Crystal & Case & Functional & Result \\
\hline
gaseous CF3CF=CHF & name: (Z)-1,2,3,3,3-pentafluoropropene & ωB97M-V//ωB97X-D3(BJ) & C 2p character of the vertically ionized orbital 64 %; F 2p character of the vertically ionized orbital 30 %; fraction of the vertically ionized orbital outside the occupied free-atom shells 6 %; root-mean-square orbital radius r$_{rms}$ of the electron removed by vertical ionization 1.4 Å \\
gaseous CFCl & name: chlorofluoromethylene & ωB97M-V//ωB97X-D3(BJ) & C 2p character of the vertically ionized orbital 33 %; C 2s character of the vertically ionized orbital 29 %; Cl 3p character of the vertically ionized orbital 24 %; F 2p character of the vertically ionized orbital 10 %; root-mean-square orbital radius r$_{rms}$ of the electron removed by vertical ionization 1.4 Å \\
gaseous Sn(acac)2 & name: bis(acetylacetonato)tin & ωB97M-V//ωB97X-D3(BJ) & C 2p character of the vertically ionized orbital 61 %; O 2p character of the vertically ionized orbital 34 %; root-mean-square orbital radius r$_{rms}$ of the electron removed by vertical ionization 1.7 Å \\
gaseous SiMe3(CH2Ph) & name: (benzyl)trimethylsilane & ωB97M-V//ωB97X-D3(BJ) & C 2p character of the vertically ionized orbital 91 %; root-mean-square orbital radius r$_{rms}$ of the electron removed by vertical ionization 2.2 Å \\
gaseous Ir(MeCp)(C4H6) & name: (butadiene)(methylcyclopentadienyl)iridium & ωB97M-V//ωB97X-D3(BJ) & C 2p character of the vertically ionized orbital 48 %; Ir 5d character of the vertically ionized orbital 44 %; H 1s character of the vertically ionized orbital 5 %; root-mean-square orbital radius r$_{rms}$ of the electron removed by vertical ionization 1.9 Å \\
gaseous ZnMe2(py) & name: dimethyl(pyridine)zinc & ωB97M-V//ωB97X-D3(BJ) & C 2p character of the vertically ionized orbital 86 %; C 2s character of the vertically ionized orbital 7 %; fraction of the vertically ionized orbital outside the occupied free-atom shells 4 %; root-mean-square orbital radius r$_{rms}$ of the electron removed by vertical ionization 2.0 Å \\
gaseous SiMe2(OH)2 & name: dihydroxydimethylsilane & ωB97M-V//ωB97X-D3(BJ) & C 2p character of the vertically ionized orbital 55 %; O 2p character of the vertically ionized orbital 25 %; Si 3p character of the vertically ionized orbital 7 %; H 1s character of the vertically ionized orbital 6 %; root-mean-square orbital radius r$_{rms}$ of the electron removed by vertical ionization 1.9 Å \\
gaseous ZnMe2(OMe2) & name: (dimethyl ether)dimethylzinc & ωB97M-V//ωB97X-D3(BJ) & C 2p character of the vertically ionized orbital 86 %; C 2s character of the vertically ionized orbital 7 %; fraction of the vertically ionized orbital outside the occupied free-atom shells 5 %; root-mean-square orbital radius r$_{rms}$ of the electron removed by vertical ionization 2.0 Å \\